First-principles data

[PBEsol on HSE06 geometries] gallium mononitride (GaN), substitutional copper on the gallium site (Cu_Ga), charge +1, spin 3/2, about C3v symmetry, nucleus: Cu with 4 N at 1.96 Å, part of the defect and with the most spin (remark: transition-metal guests' couplings missed their lab check; the orbital term is left out, and may be large): ⁶³Cu anisotropic hyperfine constant b (A∥ = a + 2b) = 0.94 MHz
[r²SCAN on HSE06 geometries] anatase TiO2 (I41/amd), Cu on Ti's site, charge 0, spin 3/2, about C2v symmetry, nucleus: Cu with 6 O at 1.96 to 2.02 Å, part of the defect and with the most spin (remark: transition-metal guests' couplings missed their lab check; a lower, rearranged state exists; the orbital term is left out, and may be large): ⁶³Cu anisotropic hyperfine constant b (A∥ = a + 2b) = 0.29 MHz
[PBEsol on HSE06 geometries] disilicon dinitride oxide (Si2N2O) (Cmc21), substitutional copper on the silicon site (Cu_Si), charge -2, spin 1/2, about C1 symmetry, nucleus: Cu with 1 O at 1.85 Å and 3 N at 1.89 to 2.02 Å, part of the defect and with the most spin (remark: transition-metal guests' couplings missed their lab check; the orbital term is left out, and may be large): ⁶³Cu anisotropic hyperfine constant b (A∥ = a + 2b) = 171 MHz
[PBEsol on HSE06 geometries] alpha-quartz silicon(IV) oxide, substitutional copper on the silicon site (Cu_Si), charge +1, spin 2, about C2 symmetry, nucleus: Cu with 4 O at 1.74 to 1.99 Å, part of the defect and with the most spin (remark: transition-metal guests' couplings missed their lab check; a lower, rearranged state exists; the orbital term is left out, and may be large): ⁶³Cu anisotropic hyperfine constant b (A∥ = a + 2b) = 23.4 MHz
[PBEsol on HSE06 geometries] zinc monoxide (ZnO), copper–vacancy defect pair (Cu_Zn–Vac_Zn), charge -1, spin 1, about Cs symmetry, nucleus: Cu with 4 O at 1.82 to 1.93 Å, part of the defect and with the most spin (remark: transition-metal guests' couplings missed their lab check; the orbital term is left out, and may be large): ⁶³Cu anisotropic hyperfine constant b (A∥ = a + 2b) = 9.58 MHz
[DD-PBE0 on HSE06 geometries] elemental silicon (Si), substitutional copper impurity (Cu_Si), charge -2, spin 1/2, about Cs symmetry, nucleus: Cu with 4 Si at 2.27 to 2.31 Å, part of the defect, 2.31 Å from the atom with the most spin (remark: transition-metal guests' couplings missed their lab check; the orbital term is left out, and may be large): ⁶³Cu anisotropic hyperfine constant b (A∥ = a + 2b) = 57.9 MHz
[r²SCAN on HSE06 geometries] bixbyite In2O3 (Ia-3), Cu on In's site, charge 0, spin 1, on the In site with 6 O at a mean 2.18 Å, about S6 symmetry, nucleus: Cu with 6 O at 2.05 to 2.06 Å, part of the defect and with the most spin (remark: transition-metal guests' couplings missed their lab check; the orbital term is left out, and may be large): ⁶³Cu anisotropic hyperfine constant b (A∥ = a + 2b) = -17.0 MHz
[HSE06] beta-gallium sesquioxide, substitutional copper on the gallium site (Cu_Ga), charge -1, spin 1/2, on the Ga site with 6 O at a mean 2.00 Å, about C1 symmetry, nucleus: Cu with 6 O at 1.95 to 2.25 Å, part of the defect and with the most spin (remark: transition-metal guests' couplings missed their lab check; the orbital term is left out, and may be large): ⁶³Cu anisotropic hyperfine constant b (A∥ = a + 2b) = 301 MHz
[HSE06] baddeleyite-type hafnium(IV) oxide, substitutional copper on the hafnium site (Cu_Hf), charge -2, spin 1/2, about C1 symmetry, nucleus: Cu with 4 O at 1.91 to 2.11 Å, part of the defect and with the most spin (remark: transition-metal guests' couplings missed their lab check; the orbital term is left out, and may be large): ⁶³Cu anisotropic hyperfine constant b (A∥ = a + 2b) = -289 MHz
[DD-PBE0 on HSE06 geometries] 4H-SiC (P63mc), Cu on Si's site, 4H polytype, charge -2, spin 1/2, on the hexagonal site of Si, about Cs symmetry, nucleus: Cu with 4 C at 2.01 to 2.05 Å, part of the defect and with the most spin (remark: transition-metal guests' couplings missed their lab check; the orbital term is left out, and may be large): ⁶³Cu anisotropic hyperfine constant b (A∥ = a + 2b) = -144 MHz